Calculated properties

| Compound | Symmetry | Method | Remark | Formation energy [eV atom⁻¹] |
|---|---|---|---|---|
| MgRuIn2 | Cmcm | GGA-PBEsol | - | -0.07 |
| Ca2Pd2Sn3Ge | Cm, monoclinic | PET-MAD-S 1.6 (machine-learned potential) | - | -0.66 |
| SrAl2Te4 | P4/nbm | GGA-PBEsol | - | -0.82 |
| Ag3PTe4 | Pmn21 | DFT-LDA | doubtful: it includes the strain energy of another functional's geometry | 0.11 |
| WReO6 | Amm2, orthorhombic | r²SCAN+rVV10 | doubtful: it includes the strain energy of another functional's geometry | -1.88 |
| Fe2CoNi | R3m, rhombohedral | r²SCAN | - | 0.03 |
| ScMoB2 | Amm2, orthorhombic | HSE | doubtful: it includes the strain energy of another functional's geometry | -0.65 |
| Ga7AlP2Sb6 | R3m, rhombohedral | HSE | - | -0.26 |
| Ti2PtSi2 | P4/mbm, tetragonal | rev-vdW-DF2 | doubtful: it includes the strain energy of another functional's geometry | -0.87 |
| RuSn3Pb5 | Amm2 | rev-vdW-DF2 | - | 0.10 |
| Be2H3BO5 | P1 | rVV10 | - | -2.11 |
| PtPdGe2 | Pmn2_1, orthorhombic | HSE | - | -0.59 |